LAK ΔSCF on r2SCAN geometries run on monoclinic HfO2(010) between TiN(001) electrodes with 3.7 more O per nm², Ti atom (bonded to 4 N at 1.94 to 2.15 Å and 1 O at 1.95 Å; 2.2 Å from the defect's centre; in the electrode's outer plane) at an N vacancy (in the electrode's outer plane) in a stack (remark: atoms' shifts narrowly missed their lab check; one small model of the interface) finished: defect-induced shift in the Ti 2p binding energy of the same atom = -0.31 eV